Calculated properties

- TiSiC2 [P63mc]: rSCAN (remark: doubtful: it includes the strain energy of another functional's geometry) heat of formation -0.23 eV atom⁻¹
- CaV₂F₈ [I4/mmm]: PBE+U largest single-site spin moment (m_max) 1.930 Bohr magnetons
- Al₃PAs₂ [Cc]: DFT (PBEsol) heat of formation -0.48 eV atom⁻¹
- TaWTiN₃ [P6̄2c]: DFT (r2SCAN) (remark: doubtful: it includes the strain energy of another functional's geometry) heat of formation -1.20 eV atom⁻¹
- alpha-MgCl₂ [R3̄m], at 1 GPa: PBE+D3(BJ) volumetric change -4.212 %
- WSSe, sheet, +1% biaxial strain in its plane: GFN1-xTB (tight binding) E(ε) − E(0) 2.604 meV per atom, mean in-plane stress (σxx + σyy)/2 (negative in compression) 1.297 N/m
- TiSn₂S₆ [P3̄m1], -1.2% biaxial strain in the (0001) plane: PBE+D3(BJ) mean atomic volume 20.8 Å³/atom
- PtNi3Cu2Al4 [P3m1]: PW91 mean atomic volume 14.2 Å³/atom
- Ga₅P₃As₂ [R3m], -4.5% uniaxial strain along [1-100]: vdW-DF2 electron effective mass 0.17 m₀
- Nb2PtCu [P4/mmm]: r²SCAN+SOC (remark: doubtful: it includes the strain energy of another functional's geometry) heat of formation -0.16 eV atom⁻¹
- ScInAl₂N₄ [I4̄], -1.2% uniaxial strain along [001]: DFT (PBEsol) (remark: without LO-TO splitting) top zone-centre optical mode 671 cm⁻¹
- In₄SbAs₃ [Amm2]: PET-OMat-S (machine-learned potential) mean atomic volume 31.4 Å³/atom
- Ga₅P₄As [I4̄]: DFT (r2SCAN) G_VRH 55.81 GPa, aggregate Young's modulus Y (VRH) 137.2 GPa, c11 148.3 GPa, c12 47.10 GPa, c13 58.28 GPa
- LiMnTiF6 [P321]: PBE+U mean atomic volume 12.0 Å³/atom
- In₂Si₂O₇ [C2/m], +2% biaxial strain in the (001) plane, other dimensions held: mBJ theoretical direct gap Eg,dir 4.710 eV
- HfSn₃S₂Se₆ [P3m1]: PBE+D3(BJ) c33 33.74 GPa, c44 10.58 GPa, Hill-averaged Poisson ratio 0.243
- BiVS₄ [P2/m], +0.75% uniaxial strain along [010]: PBE+D3(BJ) magnetization M 0.02 μ_B/atom
- ZrVN₂ [P6̄m2]: DFT (PBE) (remark: without LO-TO splitting) top zone-centre optical mode 643 cm⁻¹
- Ni3Sn2 [Pnma], +2% biaxial strain in the (001) plane: DFT (PBEsol) mean atomic volume 15.0 Å³/atom
- NbMoN₂ [P3̄m1], +2.4% biaxial strain in the (10-10) plane, other dimensions held: DFT (PBE) average nearest-neighbour interatomic distance 2.230 Å, shortest Mo nearest-neighbour distance 2.220 Å, longest Mo bond length in the first coordination shell 2.229 Å
- LaZrBr2 [R3m], -1% biaxial strain in the (0001) plane: PBE+D3(BJ) average vF 1.035 10⁵ m/s, E(ε) − E(0) 1.259 meV per atom, mean in-plane stress (negative in compression) -0.761 GPa
- clausthalite (PbSe): DFT (PBEsol) theoretical direct gap Eg,dir 0.350 eV; vs experiment: smallest direct gap = 0.29 eV (rocksalt, 300 K)
- ZrNF [P4/nmm]: DFT (PBE) (remark: doubtful: it includes the strain energy of another functional's geometry) E − E(F4̄3m ordering) -168.2 meV per atom
- In₄PAs₃ [Pmm2]: DFT (PBEsol) ρ_calc 5.390 g/cm^3, average nearest-neighbour interatomic distance 2.595 Å, length of lattice vector a 4.270 Å, lattice parameter b 8.555 Å, c 6.029 Å, average distance from the In site to its 4 nearest neighbors 2.615 Å
- PdTiN₂ [P6₃/mmc]: SevenNet-l3i5 (machine-learned potential) (remark: doubtful: it relaxed to a cell whose proportions differ from the given one's by over 8%) mean atomic volume 10.6 Å³/atom
- Zn₅Se₂Te₃ [Cm]: MACE-MPA-0+D3(BJ) (machine-learned potential) (remark: without LO-TO splitting) top zone-centre optical mode 217 cm⁻¹
- InAl2Sb2As [P3m1]: revPBE+D3(BJ) mean atomic volume 28.3 Å³/atom
- MnFeBr₄, two-dimensional (2D) nanosheet, +4% uniaxial strain in its plane, at right angles to a shortest lattice vector, other dimensions held: DFT (PBEsol) magnetization M 1.50 μ_B/atom
- Pb₂ScNbO₆ [P4/mmm]: DFT (PBE) heat of formation -2.41 eV atom⁻¹
- Ga2TiO5 [C2/c], +0.8% uniaxial strain along [010]: DFT (PBE) longest O bond length in the first coordination shell 2.128 Å, mean lateral strain ε_lat -0.279 %
- In₇AlAs₆Sb₂ [Pm]: PET-OMat-S (machine-learned potential) mean atomic volume 30.5 Å³/atom
- Li₂ClBr [P3m1], +2% biaxial strain in the (0001) plane: DFT (r2SCAN) E(ε) − E(0) 2.021 meV per atom, mean in-plane stress (negative in compression) 0.688 GPa